Computed values

Zn3Al (No. 123), neutral Zn vacancy (next to 4 Al and 8 Zn), Al-rich environment, 32 atoms per supercell by DFT-r2SCAN (remark: doubtful) => E_f 0.3 eV
Ca4AlSn3(101) slab (No. 140), 13.3 Å thick by DFT (LDA) => density of states N(E) averaged over approximately EF ± 0.2 eV 0.323 states/eV per atom
La2CoRhO6(11-20) slab (No. 148), 11.2 Å thick by DFT-PBEsol => density of states N(E) averaged over approximately EF ± 0.2 eV 0.555 states/eV per atom, spin polarization near the Fermi level -78.50 %, maximum site-projected spin moment 2.356 μB
Sr3Zn2Sn2 (No. 71) by DFT-PBEsol (remark: without LO-TO splitting) => top zone-centre optical mode 205 cm⁻¹
γ-Nb4N3 (I4/mmm) by rMS-RPBEl => density of states N(E) averaged over approximately EF ± 0.4 eV 0.393 states/eV per atom
copper(II) tetracyanidoborate (No. 12) by HSE06+D3 => maximum site-projected spin moment 0.790 μB
Pd8SnAs2 (P-1), (100) surface, 13.4 Å film by DFT-HSE06 => work function φ 4.8 eV
La2PdZn (No. 11), neutral Pd vacancy, 32-atom simulation cell, with respect to the elemental phases by r2SCAN+rVV10 (remark: doubtful: it includes the strain energy of another functional's geometry) => E_f 2.3 eV
BaMg2AgGa (No. 107), neutral Ba vacancy, cell size N_atoms = 25 by MS-B86bl => density of states N(E) averaged over approximately EF ± 0.4 eV 0.620 states/eV per atom
Nb4BC7 (No. 187) by DFT-HSE06 (remark: doubtful: the cell and its end members may not have kept one structure) => NbB2–NbC2 mixing energy (P63/mmc endmembers as reference) -69.61 meV/atom
Mg2LaAg (No. 216), Sr substituting for La, on 1 of 8 sublattice sites by DFT-r2SCAN => lattice constant a 7.343 Å, average of the 8 shortest interatomic distances from the doping site 3.216 Å, ΔV/V (per-atom volumes) 0.844 %
SrGeN2 (No. 122), neutral Ge antisite on the Sr site, 32-atom simulation cell, with respect to the elemental phases by DFT-HSE06 (remark: doubtful: it includes the strain energy of another functional's geometry) => E_f 4.5 eV